Sc3GaO [Pmmm] by optB88-vdW (remark: doubtful: it includes the strain energy of another functional's geometry) => formation enthalpy -1.64 eV per atom
Sn2S2SeTe [P3m1] by r²SCAN+D3(BJ) => formation enthalpy -0.39 eV per atom
intermetallic MgPtCuTl [F-43m] by DFT (PBEsol) => formation enthalpy -0.18 eV per atom
Zn2GeSiN4 [I-42m] by PET-OMat-S (machine-learned potential) => formation enthalpy -0.48 eV per atom